Calculations on Mo(CO)6 adsorbed on a-HfO2 surface covered with fluorine at 6.7 atoms/nm² (1.19 nm² supercell, gas pressure 10 Pa) with transition-state theory on rev-vdW-DF2//r²SCAN+rVV10 (remark: not checked against measurements; includes a rearrangement of the surface; one patch of a glass that a learned potential made; the slab has a lower form) yield a log10 of the equilibrium fractional coverage by the intact molecule, ignoring reactions (250 °C) of -7.8.

With transition-state theory on optB88-vdW//r²SCAN+rVV10, we obtain for MoCl5 adsorbed on a full inhibitor layer of (dimethylamino)trimethylsilane (bound by SiMe3(NMe2) + H* → SiC3H9* + C2H7N; 2.5 per nm²), less one molecule per cell, on α-cristobalite SiO2(101) with 4.9 Q³ silanols per nm² (1.63 nm² supercell, gas pressure 10 Pa) (remark: not checked against measurements; with estimated vibrations) a log10 of the equilibrium fractional coverage by the intact molecule, ignoring reactions (400 °C) of -6.2.

Calculations on bis(acetylacetonato)dicarbonylruthenium adsorbed on a full inhibitor layer of aniline (bound by aniline → C6H6N* + ½ H2; 4.5 per nm²) on bare TiN(100) (1.78 nm² cell, gas at 10 Pa) with transition-state theory on r²SCAN+rVV10 (remark: not checked against measurements; with estimated vibrations) yield a log10 of the equilibrium fractional coverage by the intact molecule, ignoring reactions (250 °C) of -9.6.

With transition-state theory on rev-vdW-DF2//r²SCAN+rVV10, we obtain for tricarbonyl(trimethylenemethane)ruthenium adsorbed on a full inhibitor layer of aniline (bound by aniline → C6H6N* + ½ H2; 3.5 per nm²), less one molecule per cell, on O-precovered W(110) (θ = 0.5 ML, threefold hollows, 2×1 structure) (1.70 nm² supercell, gas pressure 10 Pa) (remark: not checked against measurements; with estimated vibrations) a log10 of the equilibrium fractional coverage by the intact molecule, ignoring reactions (250 °C) of -6.5.